DFT results

When the neutral V_Mg defect in rhombohedral AgBa₂Mg₃ (space group R-3m, rhombohedral) (calculated in a cell of 24 atoms) is calculated with DFT (LDA), the D(E) averaged from about 0.4 eV below to about 0.4 eV above EF is 0.854 states/eV per atom.
When tetragonal CuO₄Y₂ (space group I4/mmm, tetragonal) is calculated with hybrid DFT (HSE06), the D(E) averaged from about 0.4 eV below to about 0.4 eV above EF is 0.086 states/eV per atom.
We ran DFT-PBEsol on the neutral Ca_Sn defect (site 3 of 3) in tetragonal Ca₂IrSn₈ (space group P4/mmm, tetragonal) (calculated in a cell of 33 atoms) and found that its D(E) averaged from about 0.4 eV below to about 0.4 eV above EF is 0.420 states/eV per atom.
We ran AM05 on the neutral V_Cu defect (site 2 of 3) in orthorhombic Al₆Cu₅Ni (space group Cmmm, orthorhombic) (calculated in a cell of 36 atoms) and found that its D(E) averaged from about 0.4 eV below to about 0.4 eV above EF is 0.231 states/eV per atom.
We ran DFT (LDA) on FeZn2Al6 (space group P-62m) and found that its D(E) averaged from about 0.4 eV below to about 0.4 eV above EF is 0.429 states/eV per atom.
We ran DFT-PBEsol on a neutral H interstitial in PdAl6Ge2 (space group P31m) (27-atom cell) and found that its D(E) averaged from about 0.4 eV below to about 0.4 eV above EF is 0.296 states/eV per atom.
We ran optB88-vdW on the Zr_Cr defect (12-fold site) in A15 chromium (1 out of 32) and found that its D(E) averaged from about 0.4 eV below to about 0.4 eV above EF is 0.952 states/eV per atom.
We ran DFT (r2SCAN) on monoclinic copper germanium telluride (space group Cm, monoclinic) and found that its D(E) averaged from about 0.4 eV below to about 0.4 eV above EF is 0.199 states/eV per atom, its modulus of rigidity (Hill average) is 25.20 GPa, its Young's modulus (Voigt–Reuss–Hill average) is 65.64 GPa, its Poisson's ratio (Voigt–Reuss–Hill average) is 0.302, its longitudinal wave speed cL in a polycrystal is 3.847 km/s and its vt (polycrystal) is 2.047 km/s.
We ran r2SCAN+SOC on the neutral V_Zr defect in tetragonal Rh₄Y₃Zr (space group P4/mmm, tetragonal) (calculated in a cell of 32 atoms) and found that its D(E) averaged from about 0.4 eV below to about 0.4 eV above EF is 0.477 states/eV per atom.
When the neutral V_Ir defect (11-fold site) in rhombohedral In₂Ir₃Zr₂ (space group R-3m, rhombohedral) (calculated in a cell of 28 atoms) is calculated with r2SCAN+D3(BJ)-ATM, the D(E) averaged from about 0.4 eV below to about 0.4 eV above EF is 0.348 states/eV per atom.
When monoclinic Ag₂Ca₈Rh (space group C2/m, monoclinic) is calculated with DFT (r2SCAN), the D(E) averaged from about 0.4 eV below to about 0.4 eV above EF is 0.814 states/eV per atom.
When the neutral V_Ni defect in hexagonal NiSiTi (space group P-62m, hexagonal) (calculated in a cell of 27 atoms) is calculated with DFT (r2SCAN), the D(E) averaged from about 0.4 eV below to about 0.4 eV above EF is 0.628 states/eV per atom.
When the Br_S defect (4-fold site) in hexagonal trivanadium tetrasulfide (space group P6₃/m, hexagonal) (1 out of 16) is calculated with hybrid DFT (HSE06), the D(E) averaged from about 0.4 eV below to about 0.4 eV above EF is 0.212 states/eV per atom.
We ran EV93 on W4AlIn3O16 (space group P-1) and found that its D(E) averaged from about 0.4 eV below to about 0.4 eV above EF is 0.421 states/eV per atom.
When tetragonal GeNi₆Ti (space group P4/mmm, tetragonal) is calculated with DFT (LDA), the D(E) averaged from about 0.4 eV below to about 0.4 eV above EF is 0.605 states/eV per atom.
When RhO2 (space group Pa-3) is calculated with DFT (r2SCAN), the D(E) averaged from about 0.4 eV below to about 0.4 eV above EF is 0.653 states/eV per atom.
We ran SCAN+rVV10 on a neutral Sc vacancy (5-fold site) in Sc10As3Se3 (space group P31m) (48-atom cell) and found that its D(E) averaged from about 0.4 eV below to about 0.4 eV above EF is 0.691 states/eV per atom.
When triclinic ordered Sr₃Ga₄.₅Al₆.₅Zn (space group P1, triclinic) (two dopants in close proximity) is calculated with hybrid DFT (HSE06), the D(E) averaged from about 0.4 eV below to about 0.4 eV above EF is 0.203 states/eV per atom.
When the neutral Ti_Ni defect in cubic AlNiRuTi (space group F-43m, cubic) (calculated in a cell of 32 atoms) is calculated with DFT (r2SCAN), the D(E) averaged from about 0.4 eV below to about 0.4 eV above EF is 0.631 states/eV per atom.
When the neutral V_Si defect (next to 3 Ge, 2 Mo, 2 Si and 3 W) in monoclinic Ge₃MoSi₃W₂ (space group Cm, monoclinic) (calculated in a cell of 27 atoms) is calculated with DFT (LDA), the D(E) averaged from about 0.4 eV below to about 0.4 eV above EF is 0.367 states/eV per atom.
When the neutral V_Mg defect (next to 2 Ag, 8 Ca and 4 Mg) in monoclinic AgCa₃Mg₂ (space group C2/m, monoclinic) (calculated in a cell of 36 atoms) is calculated with DFT-PBEsol, the D(E) averaged from about 0.4 eV below to about 0.4 eV above EF is 0.805 states/eV per atom.
We ran DFT (LDA) on a neutral Si vacancy in CoAlSi (space group F-43m) (24-atom cell) and found that its D(E) averaged from about 0.4 eV below to about 0.4 eV above EF is 0.624 states/eV per atom.
When the Re_Nb defect (5-fold site) in gamma-N₃Nb₄ (1 out of 20) is calculated with DFT (r2SCAN), the D(E) averaged from about 0.4 eV below to about 0.4 eV above EF is 0.358 states/eV per atom.
When tetragonal Al₇Ba₂Ge (space group P-4m2, tetragonal) is calculated with hybrid DFT (HSE06), the D(E) averaged from about 0.4 eV below to about 0.4 eV above EF is 0.232 states/eV per atom.